Calculated properties

## gas-phase formation of HfH4 and BH2I from HfH3I and BH3 via ligand exchange
ωB97X-D3(BJ) results
Hf–I bond distance (reacting bond, first reactant): 2.66 angstrom
BO_Mayer(Hf–I) of the reacting bond in reactant 1: 1.17
atomic charge of Hf in the first reactant from Hirshfeld population analysis: 0.66 e
B–H bond length (reacting bond, second reactant): 1.20 angstrom
MBO of the reacting B–H bond in reactant 2: 0.98
Hirshfeld charge on B in the second reactant: 0.18 e

## Si-site vacancy close to the interface of a HfO2/SiO2 bilayer on Si(001), 3.0 Å into the Si from interface 1, the upper (001) face of Si against SiO2
HISS results
remark: one site in one model; shallow levels aren't counted; a nearby site is lower; a lower state of another sort isn't counted
stable charge state q for E_F = E_V (Si): 1 e
most stable charge state for a Fermi level at the Si conduction-band edge: -1 e

## orthorhombic (Pca2_1) Hf0.5Zr0.5O2(001) ferroelectric capacitor with Ti-terminated TiN(111) electrodes at zero bias, 8 cation planes thick, ordered alloy, rock-salt TiN strained to fit the film, single domain, polarization counted from cubic fluorite, with Ge in place of all the outermost cations at its top interface, at the top electrode
r2SCAN+rVV10 results
remark: this method missed its lab check; an interface reacted; includes any change in the interface's bonding
n-type SBH difference between polarization states (away from minus toward the electrode): 0.63 eV
eff. screening length: 0.062 angstrom

## aqueous cleavage of the Si-C bond of Si(OH)2-CH2 in the ring Si(OH)2CH2(SiH2CH2)2 (a cluster model of SiC or SiCO) by HF, 3 further explicit waters, etchant at 1 mol/L, associative path
PBE0-D3(BJ)/SMD//B3LYP-D4 results
remark: this method missed its lab check; a lower path may exist
ΔG‡ at 25 °C (maximum rise in G from the reactants or any prior minimum): 166.4 kJ mol⁻¹
base-10 logarithm of the per-bond Eyring rate in s⁻¹ at 25 °C and an etchant concentration of 1 mol L⁻¹: -16.4

## isolated W adatom on Ta(110) with 25% Ga in the top layer
transition-state theory on r2SCAN+rVV10 results
remark: not checked against measurements; the added element's arrangement is assumed; the prefactor is assumed, and may be tenfold off
Γ_ex per path for adatom exchange with a surface atom at 25 °C: 5.1e-07 s⁻¹
Γ_ex per path for adatom exchange with a surface atom at 100 °C: 0.0031 s⁻¹
Γ_ex per path for adatom exchange with a surface atom at 250 °C: 64 s⁻¹
Γ_ex per path for adatom exchange with a surface atom at 400 °C: 16000 s⁻¹

## hydroxylated monoclinic ZrO2(-111) surface (4.5 bridging OH/nm²), F atom (bonded to Cl; accepting an H bond from O) of intact adsorbed ClF3, coverage 0.75 per nm²
r2SCAN on r2SCAN+rVV10 geometries results
remark: at best metastable, as a reacted form is lower; less sure, as electrons probably drifted into a level that the hole pulls down
atoms-in-molecules (AIM) charge on F with the core vacancy present and its charge counted: 0.05 e
ΔN_Bader of the adsorbate (core-hole state minus ground state, overestimates charge transfer): 0.38

## bare (10-10) facet of AlN, band of the antisymmetric Al-N stretch of N bonded to three Al and Hf (the 2nd highest in wavenumber of 3 such; one mode per cell) at the reacting site after the step Hf(NMe2)4 → Hf(NMe2)3* + NMe2*, 0.9 nm² cell
PBEsol results
remark: not checked against measurements; the product may have lower forms; rough, from few k-points
IR intensity per cell summed over both in-plane directions: 610 km/mol

## second transition state in the aqueous cleavage of the Si-O bond of Si(CH3)2(OH)-OSiH3 (a cluster model of a low-k organosilicate) by two HF, 3 further explicit waters, etchant at 1 mol/L, its parts already together, associative path; at this point: Si-O breaks and 2 H transfers
ωB97M-V/SMD//B3LYP-D4 results
Wiberg bond order between the central Si and the leaving O: 0.39
q_IAO(central Si): 1.72 e
charge of the departing O atom in the intrinsic atomic orbital basis: -0.93 e

## Si(100)-(2×1):Cl with one Cl per dimer Si atom, one impact of a neutral 75 eV Ar atom, incident along the normal, aimed at a point 0.1 Å from the highest atom, which is Cl, on a line that passes 0.10 Å from Cl 1.9 Å above the top and 0.67 Å from Si at the top, slab at 0 K
r2SCAN molecular dynamics results
remark: not checked against measurements; the slab is thin for this impact; not converged with the k-mesh; a longer run might end differently; one trajectory, not a mean
number of original slab bonds still broken between the remaining atoms after relaxation: 25
number of bonds created between the surviving slab atoms after relaxation: 33

## amorphous SiOCN with 11% H (modelled as Si40O40N18C10H14), reaction Si-N + H2S → Si-SH + H-N of one molecule with one Si-N bond, at one 1.74 Å bond picked as typical, with the attacked Si bonded to 2 O and 2 N, and the leaving N to 3 Si at angles of 107° and 124° to the bond
rev-vdW-DF2 on r2SCAN+rVV10 geometries results
remark: barely checked against measurements; the glass is a bond-switching model; probably about 0.2 eV too low, to judge by coupled cluster on molecules
barrier height ΔE‡ relative to the infinitely separated molecule and glass: 2.11 eV
energy barrier relative to the most stable pre-reaction complex at the bond: 2.72 eV

## a-InGaZnO4 (cooling rate 3 K/ps), O atom (neighbours Ga at 1.86 Å (which has 4 O), Ga at 1.86 Å (5 O), Zn at 1.93 Å (4 O)), defect-free, quenched sample 6, 1 eV broadening, energy scale calibrated to ZnO's measured peak
LAK with a full core hole on r2SCAN geometries results
remark: not checked against measurements; a learned potential made the glass
O K-edge σ_abs at peak 1 of 2: 1.16 Mb
O K-edge absorption cross section at the 2nd of 2 peaks: 0.53 Mb

## first activated complex formed as H3PO4 splits the scandium–nitrogen bond of Sc(OH)2(H2O)-NHSc(OH)2(H2O) (a cluster mimicking ScN) in aqueous solution, 3 further explicit waters, etchant at 1 mol/L, a path on which the metal first binds the new group; at this point: Sc-O forms
B3LYP-D4/C-PCM results
imaginary-mode frequency ν_i (magnitude): 88 cm⁻¹